DFT results

Crystal; Symmetry; System; measured; Functional; Result
chalcopyrite AgInS2; I-42d; -; -; SevenNet-0 (machine-learned potential); lowest optical phonon at the zone centre (negative if imaginary) 33.63 cm⁻¹
In5N3Sb2; R-3m; -; -; PET-OMat-S (machine-learned potential); lowest optical phonon at the zone centre (negative if imaginary) 15.56 cm⁻¹
ZrIrCu; Cmcm; -; -; optB88-vdW; lowest optical phonon at the zone centre (negative if imaginary) 91.71 cm⁻¹
CoZnSn2O6; R3; -; -; r2SCAN; lowest optical phonon at the zone centre (negative if imaginary) 125.3 cm⁻¹
BaZnOS; P3m1; -; -; LDA; lowest optical phonon at the zone centre (negative if imaginary) 81.93 cm⁻¹
CdSc2S4; P-42m; -; -; N12; "lowest optical phonon at the zone centre (negative if imaginary) 62.24 cm⁻¹; mean electronic relative permittivity 5.151; long-wavelength refractive index (mean over directions) 2.269; birefringence (extraordinary less ordinary index) -0.087"
Zr2NiPb; P21/m; -; -; PBEsol; lowest optical phonon at the zone centre (negative if imaginary) 48.54 cm⁻¹
RhAg4; I4/m; uniaxial strain ε = -2.4% along [001]; -; HSE06; lowest optical phonon at the zone centre (negative if imaginary) 103.9 cm⁻¹
ScHf2N; Cmmm; -; -; PBEsol; "lowest optical phonon at the zone centre (negative if imaginary) 115.5 cm⁻¹; electron-phonon coupling constant λ 0.374; electrons' mean free path at 300 K 5.355 nm"
Ga2SbBi; I-42d; -; -; SevenNet-l3i5 (machine-learned potential); lowest optical phonon at the zone centre (negative if imaginary) 44.90 cm⁻¹
CaRu2Sb2; I4/mmm; fixed LaRu2Sb2 cell; -; r2SCAN; "lowest optical phonon at the zone centre (negative if imaginary) 100.1 cm⁻¹; resistivity from phonons at 300 K (in the basal plane) 30.20 μΩ cm; resistivity from phonons at 300 K (along c) 16.33 μΩ cm; electron-phonon coupling constant λ 0.251; electrons' mean free path at 300 K 9.893 nm"
hexagonal BN; -; ε_biax = +2.4% in the (0001) plane; unstrained BN (hexagonal, P63/mmc): thermal conductivity 0.2 W/(cm K) (ceramic, 293 K, hot-pressed), thermal conductivity 400 W/(m K) (in the basal plane); r²SCAN+rVV10; "lowest optical phonon at the zone centre (negative if imaginary) 58.62 cm⁻¹; mean lattice thermal conductivity at 300 K 556.3 W/(m K); lattice thermal conductivity across the c axis at 300 K 828.9 W/(m K); mean lattice thermal conductivity at 300 K with a single isotope of each element 653.7 W/(m K)"
Ba2LaNbO6; C2/m; +2% uniaxial deformation along [100], cell otherwise fixed; -; PET-MAD-S 1.6 (machine-learned potential); lowest optical phonon at the zone centre (negative if imaginary) 45.60 cm⁻¹
Ga2AlNSb2; Imm2; -; -; HSE06; lowest optical phonon at the zone centre (negative if imaginary) 47.92 cm⁻¹
wurtzite-stannite Cu2CdSiSe4; -; shear strain of +2.25% between the [100] and [001] directions; -; HSE06; lowest optical phonon at the zone centre (negative if imaginary) 43.38 cm⁻¹
LaNiIn3; I-4m2; -; -; r2SCAN; lowest optical phonon at the zone centre (negative if imaginary) -34.53 cm⁻¹
SrGe2Te3; P-3m1; -; -; HSE06; lowest optical phonon at the zone centre (negative if imaginary) -62.05 cm⁻¹
MgAg2SnSe4; P-42m; fixed MgAg2SnS4 cell; -; r2SCAN; lowest optical phonon at the zone centre (negative if imaginary) -44.54 cm⁻¹
ordered W0.25Mo0.75S2; P-6m2; shear strain of +2.25% between the [1-100] and [0001] directions; -; PET-OMAD-S+D3(BJ) (machine-learned potential); lowest optical phonon at the zone centre (negative if imaginary) 19.86 cm⁻¹
Ga5Al2P3Sb4; R3m; -; -; PET-OMAD-S+D3(BJ) (machine-learned potential); lowest optical phonon at the zone centre (negative if imaginary) 27.22 cm⁻¹
BeAg2PbS4; I-4; -; -; r2SCAN; "lowest optical phonon at the zone centre (negative if imaginary) 33.82 cm⁻¹; lattice thermal conductivity across the c axis at 300 K 1.090 W/(m K)"
ScZrMn4; F-43m; -; -; PBEsol; lowest optical phonon at the zone centre (negative if imaginary) 146.0 cm⁻¹
CaCd2ZnSe4; R3m; at a pressure of 4 GPa; -; PBEsol; lowest optical phonon at the zone centre (negative if imaginary) -25.55 cm⁻¹
Sc4Ga3N7; R3m; on the lattice of Sc4In3N7; -; PBEsol; lowest optical phonon at the zone centre (negative if imaginary) -220.5 cm⁻¹